We ran HSE on yttrium bismuth oxide (YBiO₄) (P2/c, No. 13) and found that its theoretical least direct gap is 2.26 eV and its theoretical band gap with spin-orbit coupling is 2.24 eV.
We ran r²SCAN on sodium niobium oxide (Na₂₃Nb₈O₃₂) (Cm, No. 8) and found that its density is 3.81 g/cm³, its energy above competing phases is 24 meV/atom and its cohesive energy is 5.06 eV/atom.
In the lab, GeSe (orthorhombic, Pnma) shows a band gap of 1.1 eV (indirect). When rhombohedral GeSe (R3m) is calculated with DD-r2SCANH with spin-orbit coupling, the theoretical band gap is 0.56 eV.
We ran r2SCAN+rVV10 on Bi2OF4 (C2/c) and found that its volume is 13.7 Å³ per atom.
When the (001) surface plane of pašavaite (Pd₃Pb₂Te₂) is calculated with r2SCAN+rVV10, the work function is 4.38 eV.
When yttrium gallium telluride (YGaTe) (P4/nmm, No. 129) is calculated with r2SCAN+rVV10, the shear modulus is 29 GPa and the Young's modulus is 74 GPa.
When Sb replacing Te (Sb_Te) in potassium sodium telluride (KNaTe) (Pnma, No. 62) is calculated with the study of a defect (r2SCAN+rVV10, against HSE06's band edges), the defect's formation energy in mid-gap, under the growth that favours it is 0.72 eV.
When Y3O4 (Cmcm) is calculated with r²SCAN, the density is 5.67 g/cm³, the energy above competing phases is 133 meV/atom, the cohesive energy is 6.94 eV/atom and the states at Fermi level is 0.22 per eV per atom.